First-principles data

orthorhombic Mn₂InO₅ (Pbam, orthorhombic)
functional: r²SCAN+U
net spin moment: 0.0 μ_B/atom

tetragonal CeFe₄Al₈ (I4/mmm, tetragonal)
functional: r²SCAN
iron electric field gradient (V_zz): -2.81 ×10²¹ V/m²
η of the EFG at Fe: 0.05

hexagonal RuBe₂ (P6₃/mmc, hexagonal)
functional: r²SCAN
mean atomic volume: 9 A^3/atom

TbMn2O5 (Pbam)
functional: r²SCAN+U
shear modulus: 90.9 GPa
elastic modulus: 233 GPa
Poisson ratio (ν): 0.28
volumetric mass density: 6.57 g/cc
bulk modulus: 172 GPa
universal anisotropic index: 0.35
measured: density 6.52 g/cm³ (X-ray)

Cu6Zn8Ga (R-3)
functional: r²SCAN
CIE 1976 lightness: 86
CIE a*: -3
CIE b*: 11
C* (CIELAB color): 12

trigonal GdFe₃(BO₃)₄ (P3₁21, trigonal)
functional: r²SCAN+U
valence-band separation E_v1 − E_v2 within the VBM spin channel: 0.00 eV

LaPd2GeP (I4mm)
functional: r²SCAN
average imaginary part of the interband relative permittivity (800–2500 nm): 20

orthorhombic SiNF (Pmn2₁, orthorhombic)
functional: r²SCAN+rVV10
average Bader volume per Si atom: 3.0 Å3
average Bader volume per N atom: 16.4 Å3
average Bader volume per F atom: 14.3 Å3

monoclinic Tl₂UCl₆ (P2₁/c, monoclinic)
functional: r²SCAN+U
electron occupation of the 6s subshell per thallium atom: 2.0
centre of gravity of the occupied Tl 6s states with respect to the top of the valence band: -3.55 eV
electron occupation of the 6p subshell per thallium atom: 0.6
electron occupation of the 6d subshell per uranium atom: 2.2
electron occupation of the 5f subshell per uranium atom: 2.8
centre of gravity of the occupied U 5f states with respect to the top of the valence band: -0.79 eV

monoclinic Co₂ZnB (C2/m, monoclinic)
functional: r²SCAN
DOS at the Fermi level: 0.54 per eV per atom

monoclinic Ca₁₃Ga₁₄ (C2/m, monoclinic)
functional: r²SCAN
E_form: -0.5 eV per atom

triclinic C₁₀H₂₀Cl₂CuN₄O₁₀ (P1̄, triclinic)
functional: r²SCAN+rVV10
computed band gap: 2.0 eV

tetragonal Sc₃S₄ (I4/mmm, tetragonal)
functional: r²SCAN
reflectance dip wavelength: 730 nm
reflectance at the local minimum of the reflection spectrum: 11 %

trigonal RaBiAtO₆ (P312, trigonal)
functional: r²SCAN
NN Bi–O separation: 2.12 Å
NN At–O separation: 2.17 Å
NN Ra–O separation: 2.83 Å

triclinic Au₅Ga₂Sb₂ (P1̄, triclinic)
functional: r²SCAN
average net Bader charge per Au atom: -0.48 e
average net Bader charge per Ga atom: 0.71 e
average net Bader charge per Sb atom: 0.48 e

PtIn5 (I4/mcm)
functional: r²SCAN
NN Pt–In separation: 2.75 Å